Calculated properties

Calculations on C7H4NCl in P1 with r2SCAN+D4 yield a ρ of 1.50 g/cm³ and an energy relative to competing phases of 520 meV atom⁻¹. Calculations on Cs₂ThCl₆ in Fm-3m, #225 with r2SCAN+rVV10 yield a position of the strongest Raman peak above 50 cm⁻¹ of 124 1/cm, a scattering efficiency S of the strongest band at Raman shifts above 50 cm⁻¹ of 238.2 10⁻⁹ per cm and steradian, a total Raman dS/dΩ (non-LO modes with ω > 50 cm⁻¹) of 336.6 10⁻⁹ per cm and steradian, an area fraction of the most intense Raman band among all bands above 50 cm⁻¹ (excluding longitudinal modes) of 71 % and an ω_max(Γ) without LO-TO splitting of 308 1/cm.